Calculated properties

[r2SCAN+rVV10] Ag2CuO4Se [Pc]: calculated band gap = 0.7 eV
[DFT (r2SCAN)] Zn2WO5 [P212121], no spin: calculated least direct gap = 3.55 eV
[DFT (r2SCAN)] InNSc [P4_2/m]: density = 5.39 g/cm³, energy above competing phases = 504 meV/atom, cohesive energy = 4.69 eV/atom, states at Fermi level = 0.29 per eV per atom
[hybrid DFT (HSE06)] PRbS2Sc2 [P-3m1]: calculated least direct gap = 2.34 eV
[DFT (r2SCAN)] AgIr [P2/m]: density = 15.93 g/cm³, energy above competing phases = 36 meV/atom, cohesive energy = 4.96 eV/atom, states at Fermi level = 0.59 per eV per atom
[hybrid DFT (HSE06)] O6Ru2W [P4_2/mnm] (remark: the magnetic order is undecided): largest atomic moment = 0.62 μB, magnetisation = 0.00 T, lead of parallel spins over the best other order = -42 meV per magnetic atom
[DFT (r2SCAN)] AlTi3N5 [P63/mmc]: calculated least direct gap = 1.00 eV
[DFT (r2SCAN)] N4Sr2TiV [P4mm], (114) slab (remark: may be polar): surface energy = 1.2 J/m2
[DFT (r2SCAN)] PtSn3Ta2 [P-3m1]: density = 10.45 g/cm³, energy above competing phases = 87 meV/atom, cohesive energy = 5.43 eV/atom, states at Fermi level = 0.36 per eV per atom
[r2SCAN+rVV10] Au2Cu2O3 [I4_1/amd]: bulk modulus = 144 GPa
[DFT (r2SCAN)] K2Nb4O11 [P1]: formation energy = -2.8 eV/atom
[DFT (r2SCAN)] Ge2Sn [P-3]: magnetic moment = 0.0 μB/atom
[DFT (r2SCAN)] BaLaNbO5 [P-1]: formation energy = -3.3 eV/atom
[DFT (r2SCAN)] ZrMoGa3 [I4/m], no spin: volume = 17 Å³/atom
[r2SCAN+U] Cr2O6V [P4_2/mnm]: volume = 10 Å³/atom
[DFT (r2SCAN)] Hf3Sb4Ta [R3]: shear modulus = 63 GPa, Young's modulus = 163 GPa
[r2SCAN+rVV10] BiGeTe3 [P-31m]: strongest infrared line = 76 cm⁻¹, strength of the strongest infrared line = 724 km/mol per formula unit, strength per volume of all the infrared lines = 6.46 km/mol per Å³, share of the strongest infrared line in the strength of all = 66 %, highest vibration at Γ, without the longitudinal shift = 289 cm⁻¹
[DFT (r2SCAN)] iron digermanide [I4/mcm], (112) slab: work function = 4.3 eV
[r2SCAN+rVV10] O3Se2Te2 [P1]: calculated least direct gap = 0.96 eV
[DFT (r2SCAN)] CuGa2VN4 [Pc]: density = 5.73 g/cm³, energy above competing phases = 157 meV/atom, cohesive energy = 4.68 eV/atom
[DFT (r2SCAN)] Mo13Re3S32Ti4 [R3m]: magnetic moment = 0.1 μB/atom
[DFT (r2SCAN)] Nb2S6Sr [P-31m], no spin: density = 3.45 g/cm³, cohesive energy = 4.90 eV/atom
[r2SCAN+rVV10] ZnSn3Sb2 [Pmma]: volume = 32 Å³/atom
[r2SCAN+D4] As2Sb4Te3 [P-3m1]: formation energy = 0.0 eV/atom